First-principles data

[r²SCAN] SmZnAsO [P4/nmm]: distance between the nearest samarium and oxygen atoms = 2.30 Å, distance between the nearest zinc and arsenic atoms = 2.55 Å
[r2SCAN+rVV10] ordered Ba0.5Ca0.5S [P63/mmc, #194]: distance between the nearest calcium and sulfur atoms = 2.89 Å, distance between the nearest barium and sulfur atoms = 3.13 Å
[r2SCAN+rVV10] RuCu2KBr8 [P-1, #2]: distance between the nearest copper and bromine atoms = 2.37 Å, distance between the nearest ruthenium and bromine atoms = 2.44 Å, distance between the nearest potassium and bromine atoms = 3.23 Å
[r²SCAN] AuAg2Ca3 [P4/mmm, #123]: distance between the nearest calcium and gold atoms = 3.12 Å, distance between the nearest calcium and silver atoms = 3.18 Å
[r²SCAN] Y3DyLi4S8 [R-3m, #166]: distance between the nearest dysprosium and sulfur atoms = 2.73 Å, distance between the nearest lithium and sulfur atoms = 2.73 Å, distance between the nearest yttrium and sulfur atoms = 2.73 Å
[r²SCAN] Pd3CuTe [P21/m]: distance between the nearest palladium and copper atoms = 2.59 Å, distance between the nearest palladium and tellurium atoms = 2.72 Å
[r²SCAN] Ca3Hf2TiAs6 [C2/m]: distance between the nearest titanium and arsenic atoms = 2.66 Å, distance between the nearest hafnium and arsenic atoms = 2.72 Å, distance between the nearest calcium and arsenic atoms = 2.92 Å
[r²SCAN] Ca2Pt2Ga [Immm]: distance between the nearest platinum and gallium atoms = 2.55 Å, distance between the nearest calcium and platinum atoms = 3.06 Å
[r²SCAN] InBi3Na4S8 [R-3m, #166]: distance between the nearest indium and sulfur atoms = 2.69 Å, distance between the nearest bismuth and sulfur atoms = 2.82 Å, distance between the nearest sodium and sulfur atoms = 2.89 Å
[r²SCAN] Pt2CsB2 [C2/m, #12]: nearest-neighbour B–B distance = 1.84 Å, distance between the nearest platinum and boron atoms = 2.15 Å, distance between the nearest cesium and boron atoms = 3.35 Å
[r²SCAN] ThAg2F6 [Immm, #71]: distance between the nearest thorium and fluorine atoms = 2.28 Å, distance between the nearest silver and fluorine atoms = 2.52 Å
[r²SCAN] InSr2LiB4O10 [P21/c, #14]: distance between the nearest boron and oxygen atoms = 1.34 Å, distance between the nearest lithium and oxygen atoms = 1.97 Å, distance between the nearest indium and oxygen atoms = 2.13 Å, distance between the nearest strontium and oxygen atoms = 2.48 Å
[r²SCAN] ZnNbTi [C2/m, #12]: nearest-neighbour Zn–Zn distance = 2.73 Å, nearest-neighbour Nb–Nb distance = 2.74 Å, nearest-neighbour Ti–Ti distance = 2.74 Å
[r²SCAN] Cu2MgCa6 [Immm, #71]: nearest-neighbour Cu–Cu distance = 2.51 Å, distance between the nearest calcium and copper atoms = 2.94 Å, distance between the nearest magnesium and copper atoms = 3.14 Å, distance between the nearest calcium and magnesium atoms = 3.37 Å
[r²SCAN] PdNi2V2 [P4/mbm, #127]: distance between the nearest vanadium and nickel atoms = 2.38 Å, distance between the nearest nickel and palladium atoms = 2.69 Å
[r²SCAN] RhSF [P21/c]: distance between the nearest rhodium and fluorine atoms = 2.18 Å, distance between the nearest rhodium and sulfur atoms = 2.22 Å
[r²SCAN] V2ZnSe4 [I41/amd, #141]: distance between the nearest zinc and selenium atoms = 2.43 Å, distance between the nearest vanadium and selenium atoms = 2.56 Å
[r²SCAN] NbHfSi2P2 [P4mm, #99]: nearest-neighbour Si–Si distance = 2.45 Å, distance between the nearest niobium and phosphorus atoms = 2.63 Å, distance between the nearest hafnium and phosphorus atoms = 2.64 Å
[r2SCAN+rVV10] YLaSb2 [R-3m, #166]: distance between the nearest yttrium and antimony atoms = 3.12 Å, distance between the nearest lanthanum and antimony atoms = 3.24 Å
[r²SCAN] IrNiLa [C2/m, #12]: distance between the nearest nickel and iridium atoms = 2.50 Å, distance between the nearest lanthanum and nickel atoms = 2.62 Å
[r²SCAN] Pt6Pd5Ta [Immm, #71]: distance between the nearest palladium and platinum atoms = 2.74 Å, distance between the nearest tantalum and platinum atoms = 2.74 Å, nearest-neighbour Pd–Pd distance = 2.75 Å
[r²SCAN] In3O4 [Fd-3m]: distance between the nearest indium and oxygen atoms = 2.19 Å
[r2SCAN+rVV10] Rb8Bi2Se [Immm]: distance between the nearest rubidium and selenium atoms = 3.40 Å, nearest-neighbour Rb–Rb distance = 3.66 Å, distance between the nearest rubidium and bismuth atoms = 3.78 Å
[r²SCAN] MgLa2 [I4/mmm, #139]: distance between the nearest lanthanum and magnesium atoms = 3.44 Å
[r2SCAN+rVV10] PaTlLiTe3 [P21/m, #11]: distance between the nearest lithium and tellurium atoms = 2.76 Å, distance between the nearest protactinium and tellurium atoms = 3.01 Å, distance between the nearest thallium and tellurium atoms = 3.51 Å
[r²SCAN] UFeAs2 [P4/nmm]: distance between the nearest iron and arsenic atoms = 2.52 Å, nearest-neighbour As–As distance = 2.80 Å, distance between the nearest uranium and arsenic atoms = 2.97 Å
[r2SCAN+rVV10] Sr2SnBi2 [Immm]: nearest-neighbour Bi–Bi distance = 3.19 Å, distance between the nearest tin and bismuth atoms = 3.22 Å, distance between the nearest strontium and bismuth atoms = 3.51 Å
[r²SCAN] Au3Pd4 [Immm, #71]: nearest-neighbour Pd–Pd distance = 2.80 Å, distance between the nearest palladium and gold atoms = 2.81 Å
[r2SCAN+rVV10] Pb9O4Br10 [P4/n]: distance between the nearest lead and oxygen atoms = 2.27 Å, distance between the nearest lead and bromine atoms = 2.78 Å, distance between the nearest oxygen and bromine atoms = 3.43 Å
[r²SCAN] Ta2Am2O7 [Fd-3m, #227]: distance between the nearest tantalum and oxygen atoms = 2.01 Å, distance between the nearest americium and oxygen atoms = 2.30 Å
[r²SCAN] HfMo2Mn9 [Cm]: nearest-neighbour Mn–Mn distance = 2.37 Å, distance between the nearest molybdenum and manganese atoms = 2.68 Å, distance between the nearest hafnium and manganese atoms = 2.81 Å
[r²SCAN] GaFeSc [C2/m, #12]: nearest-neighbour Fe–Fe distance = 2.33 Å, distance between the nearest iron and gallium atoms = 2.46 Å, distance between the nearest scandium and gallium atoms = 2.82 Å